DFT results

Crystal & Space group & System & Method & Remark & Result \\
\hline
Ni$_2$Co$_2$Fe & #107 & - & r²SCAN & - & mean density of states in a window of roughly ±0.4 eV centred on E$_F$ 0.848 states/eV per atom; spin polarization P close to the Fermi level -66.30 %; largest atomic spin magnetic moment 2.916 Bohr magnetons \\
Ti2NAs & R3m & neutral As vacancy, 28-atom cell & r²SCAN & - & mean density of states in a window of roughly ±0.4 eV centred on E$_F$ 0.418 states/eV per atom \\
BiGa$_4$Au$_3$Sr$_2$ & #115 & - & HSE12s & - & mean density of states in a window of roughly ±0.4 eV centred on E$_F$ 0.330 states/eV per atom \\
Fe$_4$Sc$_2$SiGeC$_2$ & #38 & - & PBEsol & - & mean density of states in a window of roughly ±0.4 eV centred on E$_F$ 0.870 states/eV per atom; modulus of rigidity (Hill average) 79.63 GPa; Young's modulus (Voigt–Reuss–Hill average) 210.4 GPa; maximum phonon frequency at Γ (simulation cell) 970.0 cm-1; ScFe$_2$SiC–ScFe$_2$GeC mixing energy (Cmcm endmembers as reference) 0.234 meV per atom; Hill-averaged Poisson ratio 0.321 \\
GaTi$_4$Ge$_7$ & #5 & neutral vacancy on the germanium sublattice (site 2 of 5), periodic cell with 48 atoms & PBEsol & - & mean density of states in a window of roughly ±0.4 eV centred on E$_F$ 0.391 states/eV per atom \\
cubic perovskite BaMoO3 & Pm-3m & Sc substituting for Ba, 14.3% Sc & r²SCAN & doubtful: the cell's symmetry or starting geometry may have kept it from a lower structure & mean density of states in a window of roughly ±0.4 eV centred on E$_F$ 0.494 states/eV per atom \\
BiMoTi$_2$ & #123 & tantalum replacing titanium, 1 in every 16 substituted & r²SCAN & - & mean density of states in a window of roughly ±0.4 eV centred on E$_F$ 0.662 states/eV per atom \\
Pt$_4$La$_3$Ge$_2$Si$_2$ & #71 & - & PBEsol & - & mean density of states in a window of roughly ±0.4 eV centred on E$_F$ 0.659 states/eV per atom \\
Pb$_3$InZr$_5$ & #193 & zinc replacing indium, 1 in every 4 substituted & optPBE-vdW & - & mean density of states in a window of roughly ±0.4 eV centred on E$_F$ 0.704 states/eV per atom \\
IrTiGe & #194 & zirconium replacing titanium, 1 in every 12 substituted & HSE06 & - & mean density of states in a window of roughly ±0.4 eV centred on E$_F$ 0.449 states/eV per atom \\
Al$_6$AuBa & #123 & - & r²SCAN & - & mean density of states in a window of roughly ±0.4 eV centred on E$_F$ 0.243 states/eV per atom \\
Sn$_2$Ir$_3$Sc$_2$ & #160 & - & r²SCAN & - & mean density of states in a window of roughly ±0.4 eV centred on E$_F$ 0.380 states/eV per atom \\
Pt$_3$Sc$_2$Ca & #123 & silver replacing platinum (14-fold site), 1 in every 12 substituted & BEEF-vdW & - & mean density of states in a window of roughly ±0.4 eV centred on E$_F$ 0.564 states/eV per atom \\
Sr4CaAl9 & R-3m & - & optB88-vdW & - & mean density of states in a window of roughly ±0.4 eV centred on E$_F$ 0.447 states/eV per atom \\
Cu$_2$Sr$_3$O$_7$ & #139 & - & r²SCAN+D3(BJ)-ATM+SOC & - & mean density of states in a window of roughly ±0.4 eV centred on E$_F$ 0.484 states/eV per atom \\
AlB2-type magnesium diboride & #191 & rhenium replacing magnesium, 1 in every 24 substituted & BEEF-vdW & - & mean density of states in a window of roughly ±0.4 eV centred on E$_F$ 0.226 states/eV per atom \\
TaSi4C5 & P3m1 & Sb substituting for Ta, 1 in 4 & SCAN & - & mean density of states in a window of roughly ±0.4 eV centred on E$_F$ 0.184 states/eV per atom \\
Al$_2$Sc & #194 & - & HSE06 & - & mean density of states in a window of roughly ±0.4 eV centred on E$_F$ 0.460 states/eV per atom \\
Zr3Cr8Al & P3m1 & neutral Al-on-Cr antisite (site 1 of 4), 36-atom cell & r²SCAN+rVV10 & - & mean density of states in a window of roughly ±0.4 eV centred on E$_F$ 0.960 states/eV per atom \\
Ga$_2$Rh$_2$Y & #67 & indium replacing gallium (4-fold site), 1 in every 12 substituted & r²SCAN & - & mean density of states in a window of roughly ±0.4 eV centred on E$_F$ 0.469 states/eV per atom \\
inverse Heusler Mn2CoGa & F-43m & Al substituting for Co, 1 in 8 & PBEsol & doubtful & mean density of states in a window of roughly ±0.4 eV centred on E$_F$ 0.629 states/eV per atom; spin polarization P close to the Fermi level 45.15 %; net spin magnetization integrated over the cell 16 Bohr magnetons; largest atomic spin magnetic moment 2.604 Bohr magnetons \\
Nb$_{10}$Si$_7$ & #162 & neutral vacancy on the niobium sublattice (site 2 of 3), periodic cell with 34 atoms & PBEsol & doubtful: the average over energy may be far from the value at the Fermi level itself, and can even change the other way & mean density of states in a window of roughly ±0.4 eV centred on E$_F$ 0.511 states/eV per atom \\
Au$_2$EuGe$_2$ & #139 & neutral vacancy on the europium sublattice, periodic cell with 25 atoms & LDA+U+SOC & - & mean density of states in a window of roughly ±0.4 eV centred on E$_F$ 0.409 states/eV per atom; net spin magnetization integrated over the cell 28.04 Bohr magnetons; largest atomic spin magnetic moment 6.692 Bohr magnetons; magnitude of the largest atomic orbital magnetic moment 0.040 Bohr magnetons \\
Ni$_7$SiAl$_8$ & #139 & close dopant pair & r²SCAN & - & mean density of states in a window of roughly ±0.4 eV centred on E$_F$ 0.312 states/eV per atom; E$_{int}$ of the pair (< 0 for attraction) 0.118 eV \\